First-principles data

compound & system & theory & remark & N_broken (back bonds, per cell) \\
\hline
reorganized amorphous SiO2 surface with free OH sites after HF adsorption to a coverage of 4.1 nm⁻² & surface unit cell of 1.45 nm² & r2SCAN+rVV10 & a rebuilt layer, which a real surface needn't reach; one patch of a glass that a learned potential made & 9 \\
initially bare WO3(001) (monoclinic phase), 5.5 O/nm² exchanged, 2 F in for every O out & surface unit cell of 1.08 nm² & r2SCAN+rVV10 & a rebuilt layer, which a real surface needn't reach & 2 \\